r2SCAN+rVV10 predicts that BaCu2SiTe4 (Cc, #9) has a shear modulus μ of 20 GPa and a Young's modulus E of 50 GPa.
r2SCAN, from the optical spectrum predicts that Cu22OTe16 (Cm) (wavelength: 633, thickness: 10) has an ω_p,intra of 2.00 eV.
DFT (r2SCAN) predicts that Sc5HfTi2N8 (C2/m, #12) has a volume of 10.9 Å³/atom.
hybrid DFT (HSE06) gives MgTiN2 (Fd-3m, #227) a highest Γ-point phonon frequency without LO–TO splitting (HSE06) of 715 cm-1.
DFT (r2SCAN) predicts that the perovskite SrRhO3 (010) surface (Pnma, #62) has a specific surface energy of 1.25 J m⁻².
Boltzmann equation in the hybrid HSE06 predicts that kyanite (Al2SiO5) (temperature: 300) has an average lattice thermal conductivity at 300 K from the Boltzmann transport equation (HSE06) of 22.06 W m⁻¹ K⁻¹, a smallest principal value of the lattice thermal conductivity tensor at 300 K (HSE06) of 20.1 W m⁻¹ K⁻¹, a κ_ph anisotropy ratio (max/min, 300 K, HSE06-BTE) of 1.26, a mean frequency-normalised phonon linewidth at 300 K from HSE06 Boltzmann transport of 0.80 % and an off-diagonal share of the lattice thermal conductivity at 300 K in an HSE06 BTE calculation of 3.92 %. When it is measured, the thermal conductivity is 14.2 W/(m K) (kyanite, polycrystal, 298 K).
r2SCAN+rVV10 predicts that chalcopyrite lithium gallium ditelluride has a shear modulus μ of 14 GPa and a Young's modulus E of 37 GPa.
hybrid DFT (HSE06) gives Na3Ba2NbP4 (P-3m1) an enthalpy of formation of -0.79 eV atom⁻¹.
an optimally tuned hybrid gives MgP4 (P21/c) a theoretical E_g of 1.21 eV.
r2SCAN+U predicts that Ti5O9 (P-1) has a bulk modulus K of 187 GPa.
phonons alone in PBEsol, with the spins held in order, at 300 K predicts that MnPd8 (I4/mmm) has a resistivity due to electron-phonon scattering at 300 K of 9.02 uOhm cm and an electron mean free path due to electron-phonon scattering at 300 K of 12.6 nm.
DFT (r2SCAN) gives GaAl4As5 (R3m, #160) a shear modulus μ of 45 GPa and a Young's modulus E of 113 GPa.
r2SCAN+rVV10 predicts that Mg3W3Si4O10S6F2 (P-1, #2) has an enthalpy of formation of -2.47 eV atom⁻¹.
r2SCAN+U, Reuss's bound at 300 K predicts that Ca3Mo2O7 (Cc, #9) has a r2SCAN+U Reuss bulk modulus B_R at 300 K of 148.9 GPa.
r2SCAN+U gives Ti3SnO8 (P-4m2, #115) a density of 4.48 g/cm³ and an energy relative to competing phases of 41 meV atom⁻¹.
r2SCAN+U gives Cu3WO6 (Ia-3, #206) a density of 7.18 g/cm³ and an energy relative to competing phases of 67 meV atom⁻¹. Experimentally, Cu3WO6 (Pa-3) has a density of 6620 kg/m³.
DFT (LDA) predicts that Ni2Rh2Ir (C2/m) has an enthalpy of formation of 0.00 eV atom⁻¹.
r2SCAN+rVV10 predicts that NaBi3S5 (P-1, #2) has a min. optical phonon freq. of 39 cm-1 and a highest optical phonon frequency for q → 0 including the nonanalytic term of 274 cm-1.
DFT (r2SCAN) predicts that La4MgAl2SiO12 (R-3) has a density of 6.44 g/cm³, an energy relative to competing phases of 65 meV atom⁻¹ and a cohesion energy of 6.65 eV atom⁻¹.
r2SCAN+rVV10 predicts that MgInGaTe2Se2 (R3m, #160) has a volume of 29.1 Å³/atom.
r2SCAN+rVV10 gives Mg3CdSb8 (C222, #21) a bulk modulus K of 35 GPa.
HSE06, of the electrons alone, at long wavelengths gives KAgTa2N4 (P-3m1, #164) a birefringence of 0.687 and a real part of the refractive index of 2.824.
DFT (r2SCAN) predicts that SrAg2GeS4 (I-42m, #121) has a theoretical minimum direct band gap of 1.26 eV.
DFT (r2SCAN) gives LiSi11B6 (Pmna) a shear modulus μ of 78 GPa and a Young's modulus E of 189 GPa.
hybrid DFT (HSE06) gives SrAc2H4S2 (I4/mmm) a theoretical E_g of 2.24 eV.
DFT (r2SCAN) predicts that NaSrCaGeN3 (C2/m, #12) has a volume of 15.2 Å³/atom.
r2SCAN+rVV10 predicts that BeBr2 (P42/nmc) has a net magnetic moment μ of 0.00 Bohr magnetons per atom.
DFT (r2SCAN) gives Tb2PS (R-3m, #166) a minimum plasma energy over polarizations of 5.01 eV, an intermediate principal plasma energy normalized to the largest of 1, an α_sol (flat surface) of 47 %, a daylight transmittance at a film thickness of 200 nm of 15 %, a plasmonic figure of merit −ε′/ε″ at 555 nm of 0.00 and a reflectance R at λ = 555 nm of 14 %.
r2SCAN+U predicts that Sr2YFeO6 (P21/c, #14) has a net magnetic moment μ of 0.00 Bohr magnetons per atom.
hybrid DFT (HSE06) gives indium orthovanadate (Cmcm, #63) (temperature: 300) a phonon thermal conductivity in the direction of highest conductivity at 300 K from HSE06 Boltzmann transport calculations of 14.36 W m⁻¹ K⁻¹, an orientation-averaged phonon thermal conductivity at 300 K excluding phonon-isotope scattering (BTE with the HSE06 hybrid functional) of 11.30 W m⁻¹ K⁻¹, a 4-phonon scattering normalised by total scattering for heat-transporting modes at 300 K (phonon Boltzmann equation, HSE06 hybrid DFT) of 6.2 %, a phonon mean free path at 50% cumulative lattice thermal conductivity at 300 K (BTE, HSE06) of 77.6 nm, a κ_L along a at 300 K (HSE06, BTE) of 14.36 W m⁻¹ K⁻¹ and a κ_ph,b (300 K, HSE06 BTE) of 8.92 W m⁻¹ K⁻¹.
DFT (PBEsol) predicts that Pa4TiMo (P6/mmm) has a net magnetic moment μ of 0.00 Bohr magnetons per atom.
DFT (r2SCAN) gives Ag2MgSnTe4 (I-4, #82) a density of 5.37 g/cm³, an energy relative to competing phases of -2 meV atom⁻¹ and a cohesion energy of 2.86 eV atom⁻¹.